Simulation summary

At the PET-OMat-S (machine-learned potential) level, IrBiP (P2_1/c) shows an enthalpy of formation of -0.37 eV atom⁻¹.